monoclinic Cu$_{2}$CdSiSe$_{3}$S (Cm) was studied in DFT-r2SCAN, where its vib. free energy (50 K) equals 32 meV/atom, its vib. free energy (100 K) equals 27 meV/atom, its vib. free energy (200 K) equals 6 meV/atom, its vib. free energy (298 K) equals -25 meV/atom, its vib. free energy (600 K) equals -164 meV/atom and its vib. free energy (1000 K) equals -407 meV/atom.

hexagonal Sr$_{7}$H$_{12}$Cl$_{2}$ (P$\bar{6}$) was studied in DFT-r2SCAN, where its vib. free energy (50 K) equals 98 meV/atom, its vib. free energy (100 K) equals 95 meV/atom, its vib. free energy (200 K) equals 85 meV/atom, its vib. free energy (298 K) equals 69 meV/atom, its vib. free energy (600 K) equals -10 meV/atom and its vib. free energy (1000 K) equals -164 meV/atom.

monoclinic barium zinc ruthenium oxide Ba$_{6}$ZnRu$_{2}$O$_{12}$ (C2/m) was studied in DFT-r2SCAN, where its vib. free energy (50 K) equals 50 meV/atom, its vib. free energy (100 K) equals 47 meV/atom, its vib. free energy (200 K) equals 34 meV/atom, its vib. free energy (298 K) equals 11 meV/atom, its vib. free energy (600 K) equals -97 meV/atom and its vib. free energy (1000 K) equals -298 meV/atom.

Within r²SCAN+U, tetragonal barium strontium manganese oxide BaSrMnO$_{4}$ (I4mm) is found to have a vib. free energy (50 K) of 54 meV/atom, a vib. free energy (100 K) of 53 meV/atom, a vib. free energy (200 K) of 42 meV/atom, a vib. free energy (298 K) of 23 meV/atom, a vib. free energy (600 K) of -74 meV/atom and a vib. free energy (1000 K) of -259 meV/atom.

Within r²SCAN+rVV10, triclinic ZnAl$_{2}$Te$_{2}$Se$_{2}$ (P1) is found to have a vib. free energy (50 K) of 32 meV/atom, a vib. free energy (100 K) of 27 meV/atom, a vib. free energy (200 K) of 7 meV/atom, a vib. free energy (298 K) of -25 meV/atom, a vib. free energy (600 K) of -163 meV/atom and a vib. free energy (1000 K) of -406 meV/atom.

KLiHfF6 (P-31c) was studied in DFT-r2SCAN, where its vib. free energy (50 K) equals 47 meV/atom, its vib. free energy (100 K) equals 43 meV/atom, its vib. free energy (200 K) equals 27 meV/atom, its vib. free energy (298 K) equals 2 meV/atom, its vib. free energy (600 K) equals -114 meV/atom and its vib. free energy (1000 K) equals -325 meV/atom.

Within DFT-r2SCAN, cubic magnesium thioaluminate (Fd$\bar{3}$m) is found to have a vib. free energy (50 K) of 50 meV/atom, a vib. free energy (100 K) of 49 meV/atom, a vib. free energy (200 K) of 39 meV/atom, a vib. free energy (298 K) of 20 meV/atom, a vib. free energy (600 K) of -77 meV/atom and a vib. free energy (1000 K) of -264 meV/atom.

rhombohedral Mg$_{2}$PSe (R3m) was studied in DFT-r2SCAN, where its vib. free energy (50 K) equals 37 meV/atom, its vib. free energy (100 K) equals 34 meV/atom, its vib. free energy (200 K) equals 18 meV/atom, its vib. free energy (298 K) equals -8 meV/atom, its vib. free energy (600 K) equals -129 meV/atom and its vib. free energy (1000 K) equals -349 meV/atom.